With HSE06@PBE, we obtain for the GeO4Sn(010) surface (Cmmm) (13.1 Å slab) a computed band-gap energy of 2.51 eV. Calculations on the AlO4ScZn(11-20) surface (R3m) (8.0 Å slab) with DFT-PBE yield an IP of 5.66 eV. Calculations on C2N4NbTa5 (Imm2) with PET-OMat-S (machine-learned potential) yield a polycrystalline shear modulus in the Voigt-Reuss-Hill approximation of 170.4 GPa, a polycrystalline Young's modulus (Hill) of 428.2 GPa, a maximum phonon frequency at Γ (simulation cell) of 733.1 cm⁻¹, an alloy formation enthalpy from the Amm2 parent compounds Ta3CN2 and Nb3CN2 of -10.43 meV atom⁻¹, a ν_VRH of 0.256 and an aggregate compressional wave velocity V_P of 6.402 km/s. With DFT (LDA), we obtain for Co3PdSi8 (Cmmm) a volume of 12.9 Å³ per atom. With PBE+D3(BJ), we obtain for a Cd_In center in InS (P6_3/mmc) (sublattice concentration 1/16) a lattice constant a of 3.890 Å, a lattice constant c of 15.93 Å, a mean dopant–neighbour distance over the 4 closest atoms of 2.586 Å and a change in average atomic volume of -0.545 %. Calculations on Co2Rh2Ru (I4/mmm) with PET-OMat-S (machine-learned potential) yield an E_form of 0.05 eV per atom. With PBE+D3(BJ), we obtain for an atomically thin sheet of 4H-NbSe2 (P-6m2) (2 layers thick) a cleavage energy of 0.62 J/m². With r2SCAN+rVV10, we obtain for hexagonal O3W (P6/mmm) a computed band-gap energy of 0.97 eV. In experiments on O3W (hexagonal, P6/mmm), the optical gap is 3.17 eV (nanostructure, hydrothermal nanosheet film grown with 20% ethanol, UV-Vis Tauc plot). Calculations on Cu3InO2 (P2) with DFT-PBE (remark: without LO-TO splitting) yield a highest optical phonon frequency at Γ of 629 cm⁻¹. With SevenNet-l3i5 (machine-learned potential), we obtain for CdF16HgMg6 (C2/m) a polycrystalline shear modulus in the Voigt-Reuss-Hill approximation of 35.35 GPa, a polycrystalline Young's modulus (Hill) of 92.45 GPa, a maximum phonon frequency at Γ (simulation cell) of 516.5 cm⁻¹, an alloy formation enthalpy from the P2/m parent compounds Mg3CdF8 and Mg3HgF8 of 0.511 meV atom⁻¹, a ν_VRH of 0.308 and an aggregate compressional wave velocity V_P of 5.513 km/s. Calculations on Ga2SSb2Se4Te (Pm) with DFT (LDA) (remark: doubtful: it includes the strain energy of another functional's geometry) yield an E_form of -0.30 eV per atom. Calculations on GeSi3C3Sn (Pm) with DFT-PBE yield a N(E) within ~0.4 eV of E_F of 0.116 states/eV per atom. With DFT-PBEsol, we obtain for the ilmenite-type MnNiO3(0001) surface (4.6 Å slab) (remark: not the ground state; doubtful) a largest on-site spin moment of 2.752 μ_B. Calculations on the (0001) surface of Mg3Au (P63/mmc) (17.2 Å film) with EAM (force field) yield a surface energy of 0.31 J/m². With DFT-PBE, we obtain for the CrNaSe2(11-20) surface (R-3m) (7.6 Å slab) a surface energy of 0.61 J/m². With DFT-PBE, we obtain for the CoTa2(101) surface (I4/mcm) (9.7 Å slab) an average nearest-neighbor distance of 2.520 Å, a slab thickness between the outermost nuclei of 8.086 Å and a minimum atomic pair distance r_min of 2.420 Å.